BaPdF4 (I4/mcm): theory against experiment

### Lattice constant a
| source | value | notes |
|---|---|---|
| DFT-PBE | 6.275 Å | calculated |
| measured | 6.12 Å | KBrF4 type |

### Density
| source | value | notes |
|---|---|---|
| DFT (r2SCAN) | 5.11 g/cm³ | calculated |
| r2SCAN+rVV10 | 5.2 g/cm³ | calculated |
| hybrid DFT (HSE06) | 5.05 g/cm³ | calculated |
| DFT-PBE | 4.888 g/cm³ | calculated |
| measured | 5.17 g/cm³ | KBrF4 type, pycnometry |
| measured | 5.16 g/cm³ | KBrF4 type, X-ray |

### Lattice constant c
| source | value | notes |
|---|---|---|
| DFT-PBE | 11.04 Å | calculated |
| measured | 10.981 Å | KBrF4 type |